Simulation summary

[MACE-MPA-0+D3(BJ) (machine-learned potential)] triclinic BiSb3P4S4 (P1): energy of formation = -0.08 eV/atom
[optB88-vdW] tetragonal ScPb2TaO6 (P4/mbm) (remark: doubtful: it includes the strain energy of another functional's geometry): energy of formation = -2.71 eV/atom
[MACE-MPA-0 (machine-learned potential)] orthorhombic BiSbO2Se (Cmmm): energy of formation = -1.04 eV/atom
[WC] tetragonal In2GaAlS4 (I-4) (remark: doubtful: it includes the strain energy of another functional's geometry): energy of formation = -0.60 eV/atom